At the r2SCAN+rVV10 level, Sn3MgO4 (Amm2) shows a density of 5.402 g/cm^3, a nearest-neighbor distance averaged over all atoms of 2.089 angstrom, an a-axis lattice constant of 3.830 angstrom, a lattice parameter b of 7.486 angstrom, a c-axis length of 9.530 angstrom and an avg. NN distance at the Mg site (4 neighbors) of 1.998 angstrom.